Computed values

BiGaTe<sub>3</sub>, sheet, keeping the BiSbTe<sub>3</sub> lattice
functional: GGA-PBEsol
remark: doubtful: the gap is so narrow that the bands may be crossed or inverted
computed band gap E<sub>g</sub>: 0.13 eV